non-crystalline In–Ga–Zn oxide with [In]:[Ga]:[Zn] = 3:1:2, O atom (bonded to 2 In, 1 Ga and 1 Zn at 1.85 to 2.27 Å), quenched sample no. 1, free of defects by r2SCAN with semicore states (remark: such values missed their lab check; a learned potential made the glass) -> ¹⁷O quadrupolar coupling constant C_Q 3.12 MHz
Pca2₁ ZrO₂, (111)-oriented film under -1% epitaxial (biaxial) strain, coherent switching in which polar and spacer layers interchange by DFT (LDA) (remark: not checked against measurements) -> ferroelectric switching barrier 38.3 meV per formula unit, switched charge density along c divided by two (P_s) 58.5 μC/cm²
the reaction CH3NC* + O* → CH2NC* + OH* on Mo(110) by optB88-vdW//rev-vdW-DF2 (remark: the same calculation in rev-vdW-DF2 missed its lab check) -> E_a relative to separately adsorbed reactants 1.77 eV
non-crystalline In–Ga–Zn oxide with [In]:[Ga]:[Zn] = 2:1:2, O atom (neighbours Ga at 1.85 Å (which has 3 O), Zn at 2.11 Å (5 O), Zn at 2.15 Å (5 O), In at 2.30 Å (5 O); 2.78 Å from the defect) at an O vacancy (charge +1; the missing O was bonded to 2 In, 1 Ga and 1 Zn; nearest metals Ga at 1.8 Å, Zn at 1.9 Å, In at 2.7 Å, In at 2.8 Å and Zn at 3.3 Å) by HSE06 on r2SCAN geometries (remark: a learned potential made the glass; this form is never the stable one in HSE06) -> s-projected atomic spin population (PAW sphere) 0.004 electrons, p-electron spin moment of the atom within its PAW sphere 0.042 electrons
bare W(110), reaction MoCl5 → MoCl4* + Cl* at a full inhibitor layer of pyridine (bound by pyridine → C5H4N* + ½ H2; 4.7 per nm²), 1.48 nm² cell, gas at 10 Pa by transition-state theory on optB88-vdW//r2SCAN+rVV10 (remark: not checked against measurements; each molecule is taken to wait as the bound ion; from a constrained structure, not a true saddle; the adsorbed precursor is ionized, so this holds only at about one per cell; the inhibitors move aside, over an unknown barrier; the product can fall back, so it assumes a further step that takes 1 s; the top may be a constrained point on the way into the layer; with estimated vibrations) -> log10 of the net rate per site in s⁻¹ at 250 °C, for this reaction in the absence of competing ones -7.7, log10 of the net rate per site in s⁻¹ at 400 °C, for this reaction in the absence of competing ones -6.2, log10 of the net rate per site in s⁻¹ at 550 °C, for this reaction in the absence of competing ones -6.4
water-solvated anion C₈H₅O₄⁻, singlet, protonated at carboxyl O; ligand, in any protonation state: phthalate by ωB97M-V/SMD//B3LYP-D4 with no outer waters -> E_HOMO -9.059 eV, energy of the lowest unoccupied molecular orbital (which may be diffuse) 0.568 eV, ΔE_solv (continuum model) -297.0 kJ mol⁻¹, total dipole moment (COM origin) 11.40 D
gaseous HfOCl⁺, cation of: chlorooxohafnium by ωB97M-V//ωB97X-D3(BJ) -> multiplicity of the most stable spin state 1
melt-quenched amorphous InGaZnO₄ (quench rate 270 K/ps), O atom (bonded to 1 In, 1 Ga and 1 Zn at 1.84 to 2.11 Å), quenched sample no. 1, free of defects by DFT-r2SCAN (remark: such values missed their lab check; a learned potential made the glass) -> ¹⁷O quadrupolar coupling constant C_Q -4.29 MHz, quadrupole asymmetry parameter η 0.65
wurtzite GaN with In on 33.3% of the cation sites, (0001) film at +1% biaxial strain, one quasi-random Ga32In16N48 cell, uniform polarization reversal through the layered hexagonal structure by DFT-PBEsol (remark: the same calculation in r2SCAN+rVV10 missed its lab check; real films switch at far lower fields) -> intrinsic coercive field from the maximum slope of the switching path, forward 35.8 MV/cm, intrinsic coercive field from the maximum slope of the switching path, backward 36.5 MV/cm
a free-standing (111) film of 8 cation layers cut from monoclinic (P21/c) Hf0.5Zr0.5O2, Hf and Zr in alternate planes, with 4 H2O taken up on each face per 49 Å² cell by r2SCAN on r2SCAN+rVV10 geometries (remark: the same calculation in r2SCAN+rVV10 missed its lab check) -> surface energy per unit area (mean of both faces, relative to the crystal and free H2O at 0 K) -0.19 J/m^2, energy of adsorption on the initially bare film, per H₂O (negative when energetically favoured) -1.225 eV
non-crystalline In–Ga–Zn oxide with [In]:[Ga]:[Zn] = 1:3:6, Ga atom (with a share of the trapped electrons; neighbours O at 1.86, 1.89 and 1.91 Å; nearest metal Ga at 2.50 Å; 1.34 Å from the defect) at an O vacancy (charge 0; the missing O was bonded to 2 Ga and 1 Zn; nearest metals Ga at 1.3 Å, Ga at 1.7 Å, Zn at 2.3 Å, Ga at 3.1 Å and Zn at 3.1 Å) by DFT-r2SCAN (remark: a learned potential made the glass) -> Δn_s in the atomic sphere relative to the same atom without the defect 0.10
α-cristobalite SiO₂(101) with 4.9 F atoms per nm², ligand transfer F* + SOCl2 → Cl* + SOFCl, which hands Cl to a top Si atom (originally bonded to 3 O and 1 F), simulation cell with a 1.63 nm² cross-section parallel to the surface by transition-state theory on rev-vdW-DF2//r2SCAN+rVV10 (remark: r2SCAN+rVV10 missed its lab check on barriers) -> log10 of the rate in s⁻¹ at which a free site reacts over the barrier with the gas at 1 Torr, 150 °C -23.1, log10 of the rate in s⁻¹ at which a free site reacts over the barrier with the gas at 1 Torr, 250 °C -18.5, log10 of the rate in s⁻¹ at which a free site reacts over the barrier with the gas at 1 Torr, 350 °C -15.3, common logarithm of the elementary-step rate constant in s⁻¹ at 150 °C, referenced to the adsorbed state -14.6, common logarithm of the elementary-step rate constant in s⁻¹ at 250 °C, referenced to the adsorbed state -9.5, common logarithm of the elementary-step rate constant in s⁻¹ at 350 °C, referenced to the adsorbed state -6.1